First-principles data

MS0 predicts that a (0 1 0) slab of Hg4CdSSe4 (space group Imm2) (t_film = 8.6 Å) has a calculated band gap of 0.82 eV. HSE06 predicts that a (1 0 1) slab of MnHf2B2 (space group P4/mbm) (t_film = 8.7 Å) has a calculated band gap of 0.00 eV. HSEsol predicts that a sheet of TlCuS (space group P4/nmm) (1 layer) has a calculated band gap of 1.42 eV. LDA predicts that the (001) surface of SrCaInN (space group Cmcm) (9.9 Å film) has a calculated band gap of 0.00 eV.